DFT results

hydroxylated MgO(111), with 13.1 bridging OH per nm², after adsorbing 1.1 HF per nm², 0.92 nm² cell by r2SCAN+rVV10 (remark: a rebuilt layer, which a real surface needn't reach) → number of back bonds broken in the simulation cell 3
Y/Nb co-doped tetragonal ZrO₂ (P42/nmc) with 3.12% Y and 3.12% Nb on the cation sites, fully relaxed, single Zr₃₀YNbO₆₄ SQS by r2SCAN (remark: the same calculation in r2SCAN+rVV10 missed its lab check) → energy referenced to the polar Pca21 structure 23.3 meV per formula unit